At the SevenNet-l3i5 (machine-learned potential) level, the (0001) surface plane of NbRu3 intermetallic (P6_3/mmc, hexagonal) (6.5 Å film) shows a surface energy of 1.80 J/m². According to r2SCAN meta-GGA, the (110) surface of Mg2Zn3Ga4 (Fmmm) (6.6 Å film) (remark: doubtful: the cells may differ in a second way, such as a distortion that only some of them made, so their differences needn't come from the stated change) has a density of states within about 0.2 eV of the Fermi level of 0.301 states/eV per atom. At the r2SCAN meta-GGA level, cesium calcium zinc selenide (Cs2CaZn2Se4) (C2/m, monoclinic) shows a formation energy of -1.41 eV per atom. At the r2SCAN+SOC level, the (010) surface of CuCdGaS3 (Cm) (5.7 Å film) (remark: doubtful: it includes the strain energy of another functional's geometry) shows a surface energy of 0.50 J/m². At the SevenNet-0 (machine-learned potential) level, the (110) surface plane of MgHfNiCu intermetallic (F-43m, cubic) (8.8 Å film) shows a surface energy of 1.25 J/m². According to GGA-PBEsol, a substitutional Ta impurity at the In site in indium telluride (InTe) (Fm-3m, cubic) (1 in 16) has a substitution energy of 0.94 eV. According to TM, a substitutional Te impurity at the Se site in rhodium silver selenide (Rh2AgSe4) (I4_1/amd, tetragonal) (1 in 16) has a density of states within about 0.4 eV of the Fermi level of 0.492 states/eV per atom. According to MACE-MPA-0 (machine-learned potential), the (010) surface of MgY2HfO6 (P21/c) (5.7 Å film) has a surface energy of 1.25 J/m². According to PET-OMAD-S (machine-learned potential), V5Sn intermetallic (Cmmm, orthorhombic) has a volume of 14.1 Å³ per atom. According to SOGGA, ZrCoZnIn intermetallic (F-43m, cubic) has a density of states within about 0.4 eV of the Fermi level of 0.520 states/eV per atom. At the r2SCAN+SOC level, the neutral Pd self-interstitial in YPd2Sn intermetallic (P6_3/mmc, hexagonal) (32-atom cell) shows a density of states within about 0.4 eV of the Fermi level of 0.473 states/eV per atom. According to rVV10, InAl4As3Sb2 (Cm) (remark: doubtful: it includes the strain energy of another functional's geometry) has a formation energy of -0.29 eV per atom. According to r2SCAN+rVV10, the (101) surface plane of magnesium platinum palladium boride (Mg2Pt4Pd2B) (I4/mmm, tetragonal) (13.9 Å film) has a theoretical band gap of 0.00 eV. According to r2SCAN+rVV10, a substitutional Pb impurity at the Mo site (next to 8 Mo and 4 Ru) in Mo5Ru8Co intermetallic (Cm, monoclinic) (1 in 15) has a density of states within about 0.4 eV of the Fermi level of 0.921 states/eV per atom. According to r2SCAN+rVV10, Zr4NiGa (P4/mcc) has a density of states within about 0.4 eV of the Fermi level of 1.148 states/eV per atom. According to HSE12s, the (110) surface plane of mercury zinc telluride (HgZnTe2) (I-42d, tetragonal) (13.4 Å film) has a theoretical band gap of 1.67 eV.